DFT results

Calculations on the reaction Ga-O + H2 → Ga-H + H-O of one molecule with one Ga-O bond in Ga2O3 glass (at one 1.78 Å bond picked for a low transition state and for a low product, with the attacked Ga bonded to 4 O, and the leaving O to 2 Ga at an angle of 140° to the bond, in the product) with r2SCAN+rVV10 (remark: a learned potential made the glass; other bonds change too; reducing the cations instead may be far more favourable; the attacked bond doesn't fully break) yield a Ga(attacked)–O(leaving) distance of 1.95 Å, a d(Ga–H) between the attacked atom and the attacking atom from the molecule of 1.55 Å, a distance of the transferred hydrogen from the incoming molecule's attacking hydrogen of 3.40 Å and a distance of the transferred hydrogen atom from the leaving oxygen atom of 0.97 Å.